| formula | symmetry | case | method | remark | result |
|---|---|---|---|---|---|
| WAlN₂ | P6̄m2 | constrained to the VWN₂ lattice | PBEsol | - | density of states within about 0.4 eV of the Fermi level 0.335 states/eV per atom |
| NbZr₂HfO₈ | Pmm2 | - | LDA | doubtful | density of states within about 0.4 eV of the Fermi level 0.258 states/eV per atom |
| AlB₃As₄ | Imm2 | under 1.5 GPa pressure | r2SCAN+D3(BJ) | doubtful: the average over energy may be far from the value at the Fermi level itself, and can even change the other way | density of states within about 0.4 eV of the Fermi level 0.138 states/eV per atom |
| Ta₆AsP₅ | P6̄2m | uniaxially strained by +3% along [0001] | PBEsol | - | density of states within about 0.4 eV of the Fermi level 0.306 states/eV per atom; energy relative to the unstrained cell 12.07 meV/atom; uniaxial stress, positive in tension 8.693 GPa |
| ordered Hf₀.₄Zr₀.₆Se₂ | I4/mmm | - | TPSS | doubtful | density of states within about 0.4 eV of the Fermi level 0.393 states/eV per atom |
| KCsNO₈I | I4̄m2 | uniaxially strained by +2.4% along [110] | PBE | doubtful: the average over energy may be far from the value at the Fermi level itself, and can even change the other way | density of states within about 0.4 eV of the Fermi level 0.639 states/eV per atom |
| Nb₂ZrHf₃N₆ | P3m1 | biaxial ε∥ = +2.4%, (0001) plane | PBE | - | density of states within about 0.4 eV of the Fermi level 0.405 states/eV per atom; mean in-plane stress, positive in tension 9.179 GPa |
| Si₆Ge₅Sn | P3m1 | uniaxially strained by -2% along [0001] | GFN1-xTB (tight binding) | - | density of states within about 0.4 eV of the Fermi level 0.099 states/eV per atom |
| Mo₃TiS₈ | P6̄m2 | biaxial ε∥ = -2%, (0001) plane | PBE+D3(BJ) | doubtful: the average over energy may be far from the value at the Fermi level itself, and can even change the other way | density of states within about 0.4 eV of the Fermi level 0.140 states/eV per atom |
| TaMo3S8 | Imm2 | -1.5% biaxial strain in the (010) plane | r2SCAN+D3(BJ) | - | density of states within about 0.4 eV of the Fermi level 0.256 states/eV per atom; energy relative to the unstrained cell 7.754 meV/atom; mean in-plane stress, positive in tension -4.443 GPa |
| Ti₂Zr₃Si₃ | P6₃/mcm | - | revTPSS | - | density of states within about 0.4 eV of the Fermi level 0.577 states/eV per atom |
| Rh₆MgP₄ | P6̄m2 | biaxial ε∥ = -1%, (0001) plane | r²SCAN | - | density of states within about 0.4 eV of the Fermi level 0.422 states/eV per atom; energy relative to the unstrained cell 2.864 meV/atom; mean in-plane stress, positive in tension -3.194 GPa |
| WCrN₂ | P3̄m1 | - | r²SCAN | doubtful | density of states within about 0.4 eV of the Fermi level 0.551 states/eV per atom |
| V₂Cs₄S₅ | Cm | - | PBEsol | doubtful | density of states within about 0.4 eV of the Fermi level 0.366 states/eV per atom; spin polarisation near the Fermi level 92.71 % |
| Pd2PtCo3O6 | C2/m | at 2.5 GPa | PW91 | - | density of states within about 0.4 eV of the Fermi level 0.353 states/eV per atom |
| TiTaNbC3 | P-3m1 | P-3m1 order with 33% unlike pairs | SCAN | - | density of states within about 0.4 eV of the Fermi level 0.298 states/eV per atom |
| delta-MoN | P6₃mc | ε = +3.6% along [0001], all other strain components zero | PBE | - | density of states within about 0.4 eV of the Fermi level 0.439 states/eV per atom |
| ordered Zr₀.₁₂₅Ti₀.₈₇₅Si | Pmmm | - | PBE | - | density of states within about 0.4 eV of the Fermi level 0.565 states/eV per atom |
| Ag9InSnBi | Amm2 | -0.75% uniaxial strain along [100] | PBE | - | density of states within about 0.4 eV of the Fermi level 0.276 states/eV per atom |
| ReMo₃S₈ | Pmm2 | uniaxially strained by -0.5% along [100] | GFN1-xTB (tight binding) | - | density of states within about 0.4 eV of the Fermi level 0.242 states/eV per atom |
| MgAg₆O₄ | P6₃mc | - | PBEsol | doubtful | density of states within about 0.4 eV of the Fermi level 0.197 states/eV per atom |
| PtBiTe | P213 | +1% biaxial strain in the (001) plane, other dimensions held | PBE | - | density of states within about 0.4 eV of the Fermi level 0.467 states/eV per atom; energy relative to the unstrained cell 3.063 meV/atom; mean in-plane stress, positive in tension 1.876 GPa |
| VTi₂WO₈ | Pmmm | - | PBE | - | density of states within about 0.4 eV of the Fermi level 0.490 states/eV per atom; spin polarisation near the Fermi level 54.28 %; largest spin moment on one atom 1.276 μB |
| Ti₃Zr₂HfN₆ | Cm | +3% biaxial strain parallel to (001), zero out-of-plane strain | SCAN | - | density of states within about 0.4 eV of the Fermi level 0.403 states/eV per atom |
| C14 Laves phase Ru₂Zr | - | - | PBE | - | density of states within about 0.4 eV of the Fermi level 1.031 states/eV per atom |
| Al₅Cu₄Co₃ | Cmm2 | constrained to the Ir₃Cu₄Al₅ lattice | PBEsol | - | density of states within about 0.4 eV of the Fermi level 0.606 states/eV per atom; spin polarisation near the Fermi level -21.82 %; largest spin moment on one atom 1.405 μB |
| FeAl₃La₄O₁₂ | Im3̄m | - | PBE | doubtful | density of states within about 0.4 eV of the Fermi level 0.192 states/eV per atom; spin polarisation near the Fermi level -99.30 % |
| Pt₂CoRuSi₈ | P2/m | under 2.5 GPa pressure | WC | - | density of states within about 0.4 eV of the Fermi level 0.284 states/eV per atom |
| ZrTi2TaSi8 | C222 | - | PBE | - | density of states within about 0.4 eV of the Fermi level 0.290 states/eV per atom |
| WMo3C4 | P63/mmc | - | AM05 | - | density of states within about 0.4 eV of the Fermi level 0.342 states/eV per atom |
| Mo₂Ti₂C₃Si | P6₃/mmc | biaxial ε∥ = -0.8%, (0001) plane | PBE | - | density of states within about 0.4 eV of the Fermi level 0.456 states/eV per atom; energy relative to the unstrained cell 2.024 meV/atom; mean in-plane stress, positive in tension -3.532 GPa |
| B₈NAs₄Sb₃ | P3m1 | - | PBEsol | - | density of states within about 0.4 eV of the Fermi level 0.087 states/eV per atom |